Mg7Sn (P-6m2), constrained to the Mg7Al lattice / PBEsol / theoretical energy gap 0.00 eV